| formula | space group | functional | result |
|---|---|---|---|
| BaAl₄O₇ (barium aluminum oxide) | #62 | DFT-r2SCAN | strongest infrared line 757 cm-1; strongest infrared line's intensity 970 km/mol; total infrared intensity 7353 km/mol; highest polar longitudinal frequency 985 cm-1 |
| BaLaMnNbO₆ | #1 | DFT-HSE06 | electronic permittivity 4.57; refractive index 2.14; birefringence 0.032; reflectance below the gap 0.132; electronic polarisability 17.8 Å³ per formula unit |